DFT results

[TM] Pt2Cu3Au3 (Pm), Pm order with 33% unlike pairs (remark: doubtful: it includes the strain energy of another functional's geometry): E_form = 0.0 eV/atom